First-principles data

## Cu (Fm-3m)
GGA-PBE results
stiffness matrix element C44: 78.46 GPa
S-wave velocity of the polycrystalline material: 2.399 km s⁻¹
θ_D from the mean sound velocity: 350.4 K
experimental value: C44 = 75.4 GPa (fcc), transverse speed of sound = 2320 m/s (A1 (fcc)), Debye temperature = 310 K (fcc, 298 K)

## Sr2HfGeO6 (Fm-3m, no. 225)
r2SCAN+rVV10 results
stiffness matrix element C44: 114.3 GPa
Poisson's ratio (Voigt–Reuss–Hill average): 0.248
isotropic aggregate V_P: 7.002 km s⁻¹
S-wave velocity of the polycrystalline material: 4.051 km s⁻¹
θ_D from the mean sound velocity: 581.3 K

## ordered Cd0.5Mg0.5Se0.5Te0.5 (P4/mmm, no. 123)
PET-OMAD-S (machine-learned potential) results
stiffness matrix element C44: 23.15 GPa
Poisson's ratio (Voigt–Reuss–Hill average): 0.294
isotropic aggregate V_P: 4.094 km s⁻¹
S-wave velocity of the polycrystalline material: 2.212 km s⁻¹
θ_D from the mean sound velocity: 254.5 K

## RuCo2Ni intermetallic (P4/mmm, no. 123)
MACE-MPA-0 (machine-learned potential) results
stiffness matrix element C44: 134.7 GPa
Poisson's ratio (Voigt–Reuss–Hill average): 0.278
isotropic aggregate V_P: 6.222 km s⁻¹
S-wave velocity of the polycrystalline material: 3.450 km s⁻¹
θ_D from the mean sound velocity: 503.0 K

## ordered In0.5Ga0.5Se0.5Te0.5 (P-6m2, no. 187)
MACE-MPA-0+D3(BJ) (machine-learned potential) results
stiffness matrix element C44: 10.53 GPa
Poisson's ratio (Voigt–Reuss–Hill average): 0.280

## Pb3SnSeTe3 (P4/mmm)
LDA results
stiffness matrix element C44: 17.37 GPa
Poisson's ratio (Voigt–Reuss–Hill average): 0.245
isotropic aggregate V_P: 3.374 km s⁻¹
S-wave velocity of the polycrystalline material: 1.960 km s⁻¹
θ_D from the mean sound velocity: 207.4 K

## chromium hafnium niobium nitride CrHf4NbN6 (P-3m1, no. 164)
PET-OMat-S (machine-learned potential) results
stiffness matrix element C44: 171.2 GPa
Poisson's ratio (Voigt–Reuss–Hill average): 0.279
isotropic aggregate V_P: 6.022 km s⁻¹
S-wave velocity of the polycrystalline material: 3.333 km s⁻¹
θ_D from the mean sound velocity: 496.5 K

## molybdenum titanium nitride Mo2Ti3N5 (I4/mmm, no. 139)
MACE-MPA-0 (machine-learned potential) results
stiffness matrix element C44: 56.37 GPa
Poisson's ratio (Voigt–Reuss–Hill average): 0.352
isotropic aggregate V_P: 7.829 km s⁻¹
S-wave velocity of the polycrystalline material: 3.737 km s⁻¹
θ_D from the mean sound velocity: 585.6 K

## ordered ZnSe0.4Te0.6 (I-4m2, no. 119)
PET-OMat-S+D3(BJ) (machine-learned potential) results
stiffness matrix element C44: 32.12 GPa
Poisson's ratio (Voigt–Reuss–Hill average): 0.308
isotropic aggregate V_P: 3.890 km s⁻¹
S-wave velocity of the polycrystalline material: 2.050 km s⁻¹
θ_D from the mean sound velocity: 230.6 K

## ordered InSe0.875S0.125 (P3m1, no. 156)
MACE-MPA-0+D3(BJ) (machine-learned potential) results
stiffness matrix element C44: 9.40 GPa
Poisson's ratio (Voigt–Reuss–Hill average): 0.269

## In3As2Sb (P3m1, no. 156)
SevenNet-l3i5 (machine-learned potential) results
stiffness matrix element C44: 15.58 GPa
Poisson's ratio (Voigt–Reuss–Hill average): 0.324
Vickers hardness predicted by an empirical model: 2.606 GPa
isotropic aggregate V_P: 3.523 km s⁻¹
S-wave velocity of the polycrystalline material: 1.799 km s⁻¹
θ_D from the mean sound velocity: 189.1 K

## trigonal Te (P3121)
LDA results
remark: doubtful
stiffness matrix element C44: 50.36 GPa
Poisson's ratio (Voigt–Reuss–Hill average): 0.240
experimental value: C44 = 31.3 GPa (single crystal, 295 K, sound velocity), Poisson's ratio = 0.33 (hexagonal)

## face-centered cubic platinum
GGA-PBE results
stiffness matrix element C44: 74.08 GPa
Poisson's ratio (Voigt–Reuss–Hill average): 0.387
isotropic aggregate V_P: 4.060 km s⁻¹
S-wave velocity of the polycrystalline material: 1.743 km s⁻¹
θ_D from the mean sound velocity: 234.4 K
experimental value: C44 = 76.5 GPa (single crystal, 300 K), Poisson's ratio = 0.39 (fcc, 293 K), longitudinal speed of sound = 4.075 km/s (298 K), transverse speed of sound = 1730 m/s (293 K), Debye temperature = 234 K (bulk value, not surface)

## WC-type niobium nitride
PET-OMAD-S (machine-learned potential) results
stiffness matrix element C44: 184.0 GPa

## TiWCu2 intermetallic (P4mm, no. 99)
EAM (force field) results
remark: doubtful: it relaxed to a cell whose proportions differ from the given one's by over 8%
stiffness matrix element C44: 93.46 GPa
Poisson's ratio (Voigt–Reuss–Hill average): 0.320
isotropic aggregate V_P: 4.880 km s⁻¹
S-wave velocity of the polycrystalline material: 2.513 km s⁻¹
θ_D from the mean sound velocity: 343.2 K

## ordered K0.5Na0.5MgAs (P4mm, no. 99)
PET-OMAD-S (machine-learned potential) results
stiffness matrix element C44: 10.94 GPa

## ordered CdSe0.5Te0.5 (R3m, no. 160), at the lattice parameters of Hg2SeTe
LDA results
stiffness matrix element C44: 13.61 GPa
Poisson's ratio (Voigt–Reuss–Hill average): 0.346
isotropic aggregate V_P: 3.397 km s⁻¹
S-wave velocity of the polycrystalline material: 1.647 km s⁻¹
θ_D from the mean sound velocity: 175.4 K

## PdFe intermetallic (R-3m, no. 166)
EAM (force field) results
stiffness matrix element C44: 46.04 GPa
Poisson's ratio (Voigt–Reuss–Hill average): 0.361
isotropic aggregate V_P: 4.888 km s⁻¹
S-wave velocity of the polycrystalline material: 2.282 km s⁻¹
θ_D from the mean sound velocity: 323.1 K

## face-centered cubic ruthenium
r²SCAN results
stiffness matrix element C44: 254.6 GPa
Poisson's ratio (Voigt–Reuss–Hill average): 0.258
isotropic aggregate V_P: 6.910 km s⁻¹
S-wave velocity of the polycrystalline material: 3.945 km s⁻¹
θ_D from the mean sound velocity: 546.5 K
experimental value: Ru (A3, P63/mmc): Debye temperature = 580 K; Ru (P63/mmc): longitudinal speed of sound = 6728 m/s, or 6.728 km/s (polycrystal, 293 K); Ru (hcp, P63/mmc): Poisson's ratio = 0.25, transverse speed of sound = 3740 m/s

## tungsten (Im-3m, no. 229)
GGA-PBEsol results
stiffness matrix element C44: 150.6 GPa
Poisson's ratio (Voigt–Reuss–Hill average): 0.293
isotropic aggregate V_P: 5.244 km s⁻¹
experimental value: C44 = 157 GPa (single crystal, 298 K), Poisson's ratio = 0.28 (bulk), longitudinal speed of sound = 5410 m/s

## Ag2HgSiTe4 (I-42m, no. 121)
SevenNet-0 (machine-learned potential) results
stiffness matrix element C44: 11.40 GPa
Poisson's ratio (Voigt–Reuss–Hill average): 0.399
isotropic aggregate V_P: 2.834 km s⁻¹
S-wave velocity of the polycrystalline material: 1.164 km s⁻¹
θ_D from the mean sound velocity: 122.9 K

## LiRhAl2 intermetallic (Fm-3m, no. 225), at the lattice parameters of LiRhGa2
GGA-PBEsol results
stiffness matrix element C44: 103.3 GPa
Poisson's ratio (Voigt–Reuss–Hill average): 0.284
isotropic aggregate V_P: 6.472 km s⁻¹
S-wave velocity of the polycrystalline material: 3.555 km s⁻¹
θ_D from the mean sound velocity: 496.3 K

## SrAs2O6 (P-31m, no. 162)
MACE-MPA-0 (machine-learned potential) results
stiffness matrix element C44: 41.43 GPa
Poisson's ratio (Voigt–Reuss–Hill average): 0.282
isotropic aggregate V_P: 6.243 km s⁻¹
S-wave velocity of the polycrystalline material: 3.441 km s⁻¹
θ_D from the mean sound velocity: 486.1 K

## bcc niobium
GGA-PBE results
stiffness matrix element C44: 19.67 GPa
Poisson's ratio (Voigt–Reuss–Hill average): 0.414
isotropic aggregate V_P: 4.999 km s⁻¹
experimental value: C44 = 28.7 GPa (bcc, single crystal, adiabatic), Poisson's ratio = 0.39 (bcc), longitudinal speed of sound = 5100 m/s, or 5.1 km/s (bcc, 293 K)